DFT results

## rutile stannic oxide (P42/mnm), N substitutional on O next to a N substitutional on O (N_O–N_O), charge +1, spin 1/2, about C1 symmetry, nucleus: Sn with 4 O at 1.96 to 2.08 Å and 2 N at 2.09 to 2.14 Å, 2.09 Å from the atom with the most spin
HSE results
remark: this charge is never the stable one; the isotropic part lacks core polarization
principal ¹¹⁹Sn hyperfine value (smallest in size): 307 MHz
principal ¹¹⁹Sn hyperfine value (middle in size): 347 MHz
principal ¹¹⁹Sn hyperfine value (largest in size): 354 MHz